{"formula": "the reaction Ru(cymene)(chd)* + O* → Ru(chd)* + cyclo[C(CH(CH3)2)CHCHC(CH3)(O)CHCH]* on Ru(10-15) precovered with 5.9 O per nm²", "case": "1.69 nm² cell, chd: 1,3-cyclohexadiene, cymene: p-cymene", "xc": "rev-vdW-DF2", "remark": "this method missed its lab check on clean surfaces' barriers; the layer rearranges into a higher form than its reference, and a lower one may exist; an adsorbate's ring lies on the surface, and has nearly left its metal; an adsorbed state may be short-lived; it may split as it lands; the search may have missed a lower arrangement of the layer; an earlier saddle may be higher", "activation barrier from the separately adsorbed reactants [eV]": 2.08}
{"formula": "arsenic vacancy near the HfO2/GaAs(110) interface", "case": "IF 1, upper (110) GaAs face against HfO2, depth 0.9 Å in GaAs, NN: 3 Ga, 1 Hf", "xc": "HISS", "remark": "one site in one model; includes a wider rearrangement of the stack; the defect moves or rebonds away from this site; not converged with the cell's size; the same calculation in HSE06 missed its lab check", "transition level above valence band of GaAs (-1/-3) [eV]": 1.27}
{"formula": "gallium zinc oxide (amorphous, 1 Ga per 5 Zn)", "case": "O atom (of a hydroxyl; neighbours Zn at 1.92 Å (which has 4 O), Zn at 1.95 Å (4 O); H at 0.991 Å; 0.99 Å from the defect) at interstitial H (charge +1; as a hydroxyl; nearest metals Zn at 2.5 Å, Zn at 2.5 Å, Zn at 2.6 Å, Zn at 2.8 Å and Zn at 2.9 Å)", "xc": "LAK on r²SCAN geometries", "remark": "such values missed their lab check; a learned potential made the glass; includes a lasting rearrangement of the glass", "quadrupole coupling C_Q of ¹⁷O [MHz]": -5.64, "field-gradient asymmetry η": 0.64}
{"formula": "am-HfO2 with a surface OH concentration of 6.7 per nm²", "case": "surface O atom (bonded to Hf, and to Si of the adsorbate; accepting an H bond from O; 1.0 Å below the adsorbate-free surface's top heavy atom) beside reacted SiI4 (split into I3Si (on O) and I (on Hf)), surface concentration Γ = 0.84 nm⁻²", "xc": "PBEsol ΔSCF on r²SCAN+rVV10 geometries", "remark": "its lab check passed, but had no case like this; one small patch, and a learned potential made the glass; other products may be lower", "core-level O 1s binding energy (from the vacuum level of the adsorbate-free surface, calibrated to one measured line) [eV]": 535.82, "core-level O 1s binding-energy shift (relative to the substrate's own line) [eV]": 1.31}
{"formula": "MgO", "case": "gallium on the magnesium site next to gallium on the magnesium site, charge +1, spin 1/2, about C2v symmetry, nucleus: O with 5 Mg at 2.08 to 2.12 Å and 1 Ga at 2.16 Å, 2.16 Å from the atom with the most spin, mean of 2 alike", "xc": "PBEsol on HSE06 geometries", "remark": "this charge is never the stable one", "isotropic ¹⁷O hyperfine coupling a [MHz]": -107, "axial ¹⁷O hyperfine coupling b (A∥ = a + 2b) [MHz]": -8.93, "quadrupole coupling eQVzz/h of ¹⁷O [MHz]": -1.66, "net spin on the atom (in its Voronoi cell) [electrons]": 0.068}
{"formula": "H_i near the interfaces of the Hf0.5Zr0.5O2/SiO2/Si(001) stack", "case": "2.1 Å into the amorphous SiO2 from interface 2, the first interface of SiO2 with Hf0.5Zr0.5O2, bonded to 1 O at charge +1, bonded to 1 Hf at charge -1, Fermi level at the VBM of Si, against H2 molecules", "xc": "HISS", "remark": "one site in one model; not converged with the cell's size; not checked against measurements", "formation energy (charge +1) [eV]": -0.03}
{"formula": "the aqueous cleavage of the Si-O bond of SiF3-OSiH3 (a cluster model of SiO2) by HF", "case": "4 further explicit waters, etchant at 1 mol/L, associative path", "xc": "ωB97M-V/C-PCM//B3LYP-D4", "remark": "this method missed its lab check", "Gibbs energy of the reactant complex relative to the separated reactants (25 °C) [kJ/mol]": 30.7, "Gibbs energy of the first intermediate relative to the separated reactants (adduct, 25 °C) [kJ/mol]": 11.0, "Gibbs energy of the second transition state relative to the separated reactants (Si-O forms, 25 °C) [kJ/mol]": 24.9, "Gibbs energy of the second intermediate relative to the separated reactants (adduct, 25 °C) [kJ/mol]": 22.6, "Gibbs energy of the third intermediate relative to the separated reactants (adduct, 25 °C) [kJ/mol]": 4.7, "Gibbs energy of the fourth transition state relative to the separated reactants (Si-O breaks, 25 °C) [kJ/mol]": 33.9}
{"formula": "a shorted capacitor of polar (Pca21) Hf0.5Zr0.5O2 (111) between Rh(111) electrodes", "case": "6 cation planes thick, ordered alloy, fcc Rh strained to fit the film, abrupt single-domain model, polarization counted from cubic fluorite, with 1 O removed for each outermost cation at its top interface, at the top electrode", "xc": "r²SCAN+rVV10", "remark": "this method missed its lab check; includes any change in the interface's bonding", "change in the electron barrier on polarization switching (pointing away from the electrode minus toward it) [eV]": 0.30, "effective screening length [Å]": 0.043}
{"formula": "pristine InP (110) facet", "case": "Hf atom (bonded to 4 N, and to P of the surface) of intact adsorbed Hf(NMe2)4, surface concentration Γ = 0.68 nm⁻²", "xc": "HSE06 ΔSCF on r²SCAN+rVV10 geometries", "remark": "not checked against measurements; less sure for a transition metal in a compound", "core-level Hf 4f7/2 binding-energy shift (relative to Hf bonded to 4 N in gaseous Hf(NMe2)4) [eV]": 0.56}
{"formula": "the reaction Ir(CH2CHCH2)3* → Ir(CH2CHCH2)2* + CH2CHCH2* on Ir(211) precovered with 7.7 O per nm²", "case": "1.82 nm² cell", "xc": "harmonic transition-state theory on rev-vdW-DF2", "remark": "this method missed its lab check on clean surfaces' barriers; may be too fast, as any rise to the separated fragments isn't counted", "log10 of the forward rate constant in s⁻¹ (200 °C)": 4.5, "log10 of the forward rate constant in s⁻¹ (300 °C)": 5.8, "log10 of the forward rate constant in s⁻¹ (400 °C)": 6.8, "log10 of the reaction probability per collision from the gas (300 °C, if the layer doesn't block it)": 0.0}
{"formula": "O diffusing outward at the Si/Ti-terminated (131) surface of TiSi2 in the C54 structure", "case": "with a < b < c, O at 1.4 atoms/nm², initial state the most stable site at most 2.15 Å beneath the surface, final state the most stable surface site", "xc": "rev-vdW-DF2 + harmonic transition-state theory", "remark": "not checked against measurements; run without spin, though it may be magnetic", "log10 of the rate constant in s⁻¹ (200 °C)": 11.5, "log10 of the rate constant in s⁻¹ (300 °C)": 11.7, "log10 of the rate constant in s⁻¹ (400 °C)": 11.9}
{"formula": "aqueous cleavage of the Si-O bond of Si(OH)2-O in the ring Si(OH)2O(SiH2O)4 (a cluster model of SiO2) by HF2⁻ with NH4⁺", "case": "3 additional explicit water molecules, 1 M preassociated etchant, associative pathway", "xc": "PBE0-D3(BJ)/SMD//B3LYP-D4", "remark": "this method missed its lab check; in ωB97M-V/SMD it lies below a neighboring minimum, so is no barrier from that side", "Gibbs energy of the second transition state relative to the separated reactants (H transfer, 25 °C) [kJ/mol]": 34.7}
{"formula": "single Fe adatom at a close-packed step of Nb(110)", "xc": "transition-state theory on RPBE with PBEsol's prefactor", "remark": "the same calculation in r2SCAN+rVV10 missed its lab check on barriers; the adatom is metastable, as it's lower once it enters or rearranges the surface; the slab's magnetism may be an artefact", "rate per path of hopping along the step's foot (25 °C) [s⁻¹]": 2.6e+06, "rate per path of hopping along the step's foot (100 °C) [s⁻¹]": 4.2e+07, "rate per path of hopping along the step's foot (250 °C) [s⁻¹]": 1e+09, "rate per path of hopping along the step's foot (400 °C) [s⁻¹]": 5.9e+09}
{"formula": "the reaction HCOOH* → COOH* + H* on Mo(110) precovered with 10.7 CO per nm²", "case": "1.12 nm² cell", "xc": "RPBE//rev-vdW-DF2", "remark": "the barrier may be too high, as the path starts above the reactants' lowest state; the reactant is unbound in this method, so this means little", "activation barrier from the adsorbed reactant [eV]": 1.15}
{"formula": "quartz (SiO2)", "sg": "P3_221, #154", "case": "zirconium on the silicon site next to gallium on the silicon site, charge 0, spin 1/2, about C1 symmetry, nucleus: Si with 4 O at 1.60 to 1.62 Å, 4.18 Å from the atom with the most spin", "xc": "PBEsol on HSE06 geometries", "remark": "HSE06, which gave the structure, may spread the hole too far", "net spin on the atom (in its Voronoi cell) [electrons]": 0.000}
{"formula": "Ge", "case": "carbon interstitial, at the measured lattice, charge +1, spin 1/2, about C2v symmetry, nucleus: C with 3 Ge at 1.86 to 1.95 Å, part of the defect and with the most spin", "xc": "DD-PBE0 on HSE06 geometries", "isotropic ¹³C hyperfine coupling a [MHz]": 66.9, "axial ¹³C hyperfine coupling b (A∥ = a + 2b) [MHz]": 52.3, "net spin on the atom (in its Voronoi cell) [electrons]": 0.591}
{"formula": "bilayer of BiTeCl (Te-Bi-Cl from the bottom) in AbC CbA stacking", "case": "stacking listed bottom to top, anions in uppercase", "xc": "HSE06-D3(BJ) on r²SCAN+rVV10 geometries", "remark": "not checked against measurements", "electrostatic potential step (vacuum above minus below) [mV]": -2123.8}
{"formula": "gas-phase dissociative ionization e⁻ + Nb(tBu)F4 → Nb(tBu)F3⁺ + F + 2 e⁻", "xc": "PBE0-D3(BJ)//ωB97X-D3(BJ)", "remark": "not checked against measurements", "thermochemical threshold energy at 0 K [eV]": 12.11}
{"formula": "atomic H adsorbed on Si-terminated tetragonal WSi2(112) precovered with 4.8 CH3 per nm²", "case": "A = 1.24 nm²", "xc": "RPBE//rev-vdW-DF2", "remark": "the same calculation in rev-vdW-DF2 missed its lab check on clean surfaces", "formation energy (against H2(g)) [eV]": -0.21, "change in adsorption energy from the clean surface (positive if weaker) [eV]": 0.31}
{"formula": "amorphous-phase Sc2O3", "case": "one triplet O2 molecule, lowest-energy site in one cell, centered 1.01 Å from the nearest atom of the pristine glass, shortest contact O–Sc 2.21 Å", "xc": "rev-vdW-DF2 on r²SCAN+rVV10 geometries", "remark": "not checked against measurements; a learned potential made the glass; bonds of the glass change; the search can miss sites where the gas takes an electron or reacts; the gas is partly an ion, which semilocal DFT favours; some of the gas's spin passes to the glass", "solution energy (from the free gas, negative if bound) [eV]": 1.33}
{"formula": "interstitial O near the interface of amorphous Al2O3 on amorphous In3GaZn2O8", "case": "5.0 Å into the amorphous Al2O3 from interface 2, bonded to 2 Al + 1 O at charge 0, bonded to 3 Al at charge -2, Fermi level at the VBM of amorphous In3GaZn2O8, against O2 molecules", "xc": "DFT-HSE06", "remark": "one site in one model; its depth differs with its charge; not checked against measurements", "formation energy (charge -1) [eV]": 3.23, "formation energy (charge -2) [eV]": 4.16}
{"formula": "cubic Y2O3", "sg": "Ia-3", "case": "Si on Y's site next to Zr on Y's site, in its lowest form at each charge", "xc": "DD-r²SCAN", "remark": "the pair may not be bound; its two charges lie on unlike sites or axes; not checked against measurements", "transition level above valence band (+2/0) [eV]": 5.17, "pressure coefficient of the transition level's height above the valence band (+2/0) [meV/GPa]": 30, "pressure coefficient of the transition level's depth below the conduction band (+2/0) [meV/GPa]": -1}
{"formula": "CuAu-ordered GaAlAs2", "sg": "P-4m2, #115", "case": "platinum interstitial, ordered alloy, under the most favorable growth conditions for the defect, Δμ_Pt = -1.24 eV relative to the elemental phase", "xc": "r²SCAN with HSE06 band edges", "remark": "a lower state may be missing; not checked against measurements", "formation energy with Fermi level at valence band top (charge +1) [eV]": 2.51, "formation energy with Fermi level at valence band top (charge 0) [eV]": 2.78, "formation energy with Fermi level at valence band top (charge -1) [eV]": 4.83, "formation energy with Fermi level at valence band top (charge -2) [eV]": 6.56, "formation energy with Fermi level in mid gap [eV]": 2.78}
{"formula": "amorphous Ga-Zn oxide (Ga:Zn = 5:1)", "case": "O atom (bonded to 3 Ga; 2.87 Å from the defect) at interstitial H (charge -1; as a hydroxyl; nearest metals Zn at 2.5 Å, Ga at 2.5 Å, Ga at 2.5 Å, Ga at 2.6 Å and Ga at 2.8 Å)", "xc": "DFT-r2SCAN", "remark": "such values missed their lab check; a learned potential made the glass; metals trap two of the electrons; includes a lasting rearrangement of the glass", "quadrupole coupling C_Q of ¹⁷O [MHz]": 5.18, "field-gradient asymmetry η": 0.47}
{"formula": "Cl on O's site in amorphous In-Ga-Zn oxide (In:Ga:Zn = 1:4:1)", "xc": "DFT-r2SCAN", "remark": "a learned potential made the glass; not checked against measurements; a lower hop is often missed; one hop doesn't show how mobile it is", "standard deviation over sites of the lowest single-hop barrier (charge +1, Cl moves to another place) [eV]": 0.34}
{"formula": "HfZrO4", "sg": "Pc", "case": "Mg on Hf's site next to a vacancy of O, on the O site with 2 Hf + 1 Zr neighbours at a mean 2.11 Å, net spin 1 μB at charge -1 and 0 μB at charge -2, in a metastable form at charge -2", "xc": "DFT-HSE06", "remark": "the host also self-traps holes; such energies were too low in their lab check", "vertical emission energy if radiative (hole capture at charge -2) [eV]": 3.82}
{"formula": "indium zinc oxide (amorphous, 2 In per 1 Zn)", "case": "O atom (bonded to 2 In and 1 Zn; 3.24 Å from the defect) at two interstitial H from a split H2 (charge 0; as one H on metal and a hydroxyl; the metals nearest to either H are Zn at 1.8 Å, In at 2.0 Å, Zn at 2.5 Å, In at 2.6 Å and In at 2.6 Å)", "xc": "LAK on r²SCAN geometries", "remark": "such values missed their lab check; a learned potential made the glass", "quadrupole coupling C_Q of ¹⁷O [MHz]": 4.43}
{"formula": "a free-standing (001) film of 6 cation layers cut from monoclinic (P21/c) Hf0.5Zr0.5O2", "case": "Hf and Zr in alternate planes, 2×1 cell, bare, doped with 1 Zn for Hf and 1 O vacancy per 53 Å² cell, dopants in the outermost cation layer at the face with the lower vacuum level before doping", "xc": "PBEsol on r²SCAN+rVV10 geometries", "remark": "the same calculation in r2SCAN+rVV10 missed its lab check", "segregation energy from the film's middle (negative if favorable) [eV per Zn]": -1.819}
{"formula": "In3AlAs4", "sg": "P-43m", "case": "Bi on In's site, an ordered alloy", "xc": "DD-RSH-CAM", "zero phonon line (hole capture at charge 0) [eV]": 0.79, "relaxation energy (hole capture at charge 0) [eV]": 0.11, "emission peak if radiative (hole capture at charge 0) [eV]": 0.68, "emission width at 300 K (hole capture at charge 0) [eV]": 0.18}
{"formula": "indium zinc oxide (amorphous, 1 In per 5 Zn)", "case": "O atom (neighbours Zn at 1.91 Å (which has 3 O), Zn at 1.98 Å (4 O), Zn at 2.05 Å (4 O), In at 2.27 Å (5 O); 1.65 Å from the defect) at an O vacancy (charge +2; the missing O was bonded to 4 Zn; nearest metals Zn at 1.9 Å, Zn at 2.2 Å, Zn at 2.5 Å, Zn at 2.5 Å and Zn at 3.3 Å)", "xc": "LAK on r²SCAN geometries", "remark": "such values missed their lab check; a learned potential made the glass; the sign means little, as η is near 1", "quadrupole coupling C_Q of ¹⁷O [MHz]": 1.92, "field-gradient asymmetry η": 0.85}
{"formula": "AlN", "case": "titanium on the aluminum site next to silicon on the aluminum site, charge 0, spin 1, about C1 symmetry, nucleus: Al with 4 N at 1.85 to 1.91 Å, 2.95 Å from the atom with the most spin", "xc": "DFT-HSE06", "remark": "the isotropic part lacks core polarization", "isotropic ²⁷Al hyperfine coupling a [MHz]": 7.93, "axial ²⁷Al hyperfine coupling b (A∥ = a + 2b) [MHz]": 0.41}
{"formula": "clean adatom-bearing Si(111)-2×2", "case": "band of the antisymmetric As-H stretch of AsH2 bonded to Si (one mode per cell) at the reacting site after the step AsH3(g) → AsH2* + H* (at an adatom and the nearest rest atom (bare Si and bare Si)), simulation cell of 1.5 nm²", "xc": "DFT-PBEsol", "remark": "the product may have lower forms", "mean length of the stretching bonds [Å]": 1.532}